Computed values

r²SCAN predicts that MgCN2 [I-42d] has a modulus of rigidity of 17 GPa and a modulus of elasticity in tension of 48 GPa. r²SCAN gives beta-MoSi2 [P6222] a modulus of rigidity of 165 GPa and a modulus of elasticity in tension of 397 GPa. Experimentally, MoSi2 (I4/mmm) has a Young's modulus of 421.69 GPa (293 K). Experimentally, MoSi2 (tetragonal, I4/mmm) has a shear modulus of 164.8 GPa (about 95% dense, 5.991 g/cc). r²SCAN gives CrVO4-type FeVO4 a modulus of rigidity of 56 GPa and a modulus of elasticity in tension of 141 GPa. r²SCAN gives Cu (spin-paired calculation) a modulus of rigidity of 57.6 GPa and a modulus of elasticity in tension of 155 GPa. Experimentally, Cu (fcc, Fm-3m) has a shear modulus of 48.3 GPa and a Young's modulus of 130 GPa (298 K). r²SCAN predicts that rhombohedral Y3InO6 [R-3] has a modulus of rigidity of 62 GPa and a modulus of elasticity in tension of 163 GPa. r²SCAN gives Nb3GaC [Cmcm] a modulus of rigidity of 98 GPa and a modulus of elasticity in tension of 255 GPa. r2SCAN+rVV10 gives orthorhombic UO2(OH)2 [Pbca] a modulus of rigidity of 18 GPa and a modulus of elasticity in tension of 46 GPa. r²SCAN predicts that Zr3S4 [Cmmm] has a modulus of rigidity of 52 GPa and a modulus of elasticity in tension of 133 GPa.